Calculated properties

Task: estimate the r2SCAN result for the indium gallium sulfide InGaS3 in C2/m (+1% biaxial strain in the (001) plane, other dimensions held).
Answer: average nearest-neighbour interatomic distance 2.347 Å, shortest In–neighbor distance in the first coordination shell 2.565 Å and longest In bond length in the first coordination shell 2.908 Å

Task: estimate the PBE result for the Ta-W-Co compound TaWCo6 in P4/mmm (-3.6% uniaxial strain along [110], other dimensions held).
Answer: average nearest-neighbour interatomic distance 2.463 Å, shortest Ta–neighbor distance in the first coordination shell 2.463 Å and longest Ta bond length in the first coordination shell 2.561 Å

Task: estimate the PBEsol result for TiO2 in Fd-3m (on the lattice of SnO2).
Answer: average nearest-neighbour interatomic distance 1.914 Å and average distance from the Ti site to its 4 nearest neighbors 1.914 Å

Q: What does PBEsol give for Na3AsSe4 in I-43m (on the lattice of Na3PSe4)?
A: The average nearest-neighbour interatomic distance is 2.580 Å and the average distance from the As site to its 4 nearest neighbors is 2.348 Å.

Q: What does PBEsol give for WZ AlAs (+1.5% shear strain between [0001] and [11-20])?
A: The average nearest-neighbour interatomic distance is 2.454 Å, the shortest Al–neighbor distance in the first coordination shell is 2.454 Å and the longest Al bond length in the first coordination shell is 2.467 Å.

Task: estimate the PBEsol result for a sheet of Al6Se5S (+0.5% biaxial strain in its plane).
Answer: average nearest-neighbour interatomic distance 2.411 Å, thickness between the outermost atoms 4.961 Å, shortest S–neighbor distance in the first coordination shell 2.332 Å and longest S bond length in the first coordination shell 2.332 Å

Q: What does PBEsol give for a sheet of WSeTe (+1.5% uniaxial strain along a shortest lattice vector)?
A: The average nearest-neighbour interatomic distance is 2.591 Å, the thickness between the outermost atoms is 3.475 Å, the shortest Se–neighbor distance in the first coordination shell is 2.536 Å, the longest Se bond length in the first coordination shell is 2.546 Å and the resulting in-plane strain in the transverse direction is -0.248 %.

Task: estimate the PBE result for the cadmium nickel oxide CdNiO2 in R-3m (on the lattice of MgNiO2).
Answer: average nearest-neighbour interatomic distance 2.068 Å and average distance from the Cd site to its 6 nearest neighbors 2.226 Å

Task: estimate the PBEsol result for the indium niobium oxide InNbO2 in R-3m (on the lattice of ErNbO2).
Answer: average nearest-neighbour interatomic distance 2.165 Å and average distance from the In site to its 6 nearest neighbors 2.623 Å

Task: estimate the PBE result for In2PAs in I-42d (+1.5% uniaxial strain along [001], other dimensions held).
Answer: average nearest-neighbour interatomic distance 2.622 Å, shortest As–neighbor distance in the first coordination shell 2.683 Å and longest As bond length in the first coordination shell 2.683 Å

Task: estimate the rVV10 result for VZrS2Te2 in P-6m2 (on the lattice of WZrS2Te2).
Answer: average nearest-neighbour interatomic distance 2.716 Å and average distance from the V site to its 6 nearest neighbors 2.436 Å

Q: What does r2SCAN give for the ruthenium nitride Ru2N in R-3m (+3.6% shear strain between [0001] and [1-100])?
A: The average nearest-neighbour interatomic distance is 2.088 Å, the shortest Ru–neighbor distance in the first coordination shell is 2.088 Å and the longest Ru bond length in the first coordination shell is 2.140 Å.

Q: What does PBEsol give for Ga3AsSb2 in Imm2 (on the lattice of In3AsSb2)?
A: The average nearest-neighbour interatomic distance is 2.687 Å and the average distance from the Ga site to its 4 nearest neighbors is 2.754 Å.

Q: What does PBEsol give for C15 HfZn2 in Fd-3m (+3% shear strain between [001] and [110])?
A: The average nearest-neighbour interatomic distance is 2.679 Å, the shortest Zn–neighbor distance in the first coordination shell is 2.529 Å and the longest Zn bond length in the first coordination shell is 2.584 Å.

Task: estimate the PBE result for the Pt-Ni compound PtNi5 in P2/m (+2.25% uniaxial strain along [010], other dimensions held).
Answer: average nearest-neighbour interatomic distance 2.508 Å, shortest Ni–neighbor distance in the first coordination shell 2.473 Å and longest Ni bond length in the first coordination shell 2.664 Å

Task: estimate the PBE result for the vanadium silver gallium silicide V2Ag4GaSi in R-3m (on the lattice of Mn2Ag4GaSi).
Answer: average nearest-neighbour interatomic distance 2.762 Å and average distance from the V site to its 8 nearest neighbors 2.773 Å

Task: estimate the PBEsol result for the scandium indium nitride ScInN2 in P4/mmm (+1.12% shear strain between [100] and [001]).
Answer: average nearest-neighbour interatomic distance 2.277 Å, shortest N–neighbor distance in the first coordination shell 2.277 Å and longest N bond length in the first coordination shell 2.303 Å

Task: estimate the PBE result for the hafnium vanadium silicide HfVSi4 in Amm2 (+2.25% shear strain between [100] and [010]).
Answer: average nearest-neighbour interatomic distance 2.507 Å, shortest Si–neighbor distance in the first coordination shell 2.405 Å and longest Si bond length in the first coordination shell 2.986 Å

Task: estimate the PBEsol result for SnGeSi in P-3m1 (-2.25% uniaxial strain along [11-20], other dimensions held).
Answer: average nearest-neighbour interatomic distance 2.452 Å, shortest Sn–neighbor distance in the first coordination shell 2.565 Å and longest Sn bond length in the first coordination shell 2.790 Å

Q: What does PBEsol give for Ba2GeO4 in Pnma (on the lattice of Ba2SiO4)?
A: The average nearest-neighbour interatomic distance is 1.985 Å and the average distance from the Ge site to its 4 nearest neighbors is 1.757 Å.

Q: What does r2SCAN give for Pd6AlBBi in P-6 (-3.6% uniaxial strain along [0001], other dimensions held)?
A: The average nearest-neighbour interatomic distance is 2.389 Å, the shortest Pd–neighbor distance in the first coordination shell is 2.208 Å and the longest Pd bond length in the first coordination shell is 2.470 Å.

Task: estimate the PBE result for the tantalum tungsten carbide TaWC2 in P3m1 (-3.6% uniaxial strain along [1-100], other dimensions held).
Answer: average nearest-neighbour interatomic distance 2.017 Å, shortest C–neighbor distance in the first coordination shell 1.985 Å and longest C bond length in the first coordination shell 2.061 Å

Q: What does PBE give for the potassium sodium palladium hydride KNaPdH4 in I-4m2 (on the lattice of NaAgPdH4)?
A: The average nearest-neighbour interatomic distance is 1.854 Å and the average distance from the K site to its 8 nearest neighbors is 2.394 Å.

Task: estimate the PBEsol result for the scandium indium nitride Sc3In2N5 in R-3m (+3% biaxial strain in the (0001) plane, other dimensions held).
Answer: average nearest-neighbour interatomic distance 2.301 Å, shortest In–neighbor distance in the first coordination shell 2.360 Å and longest In bond length in the first coordination shell 2.362 Å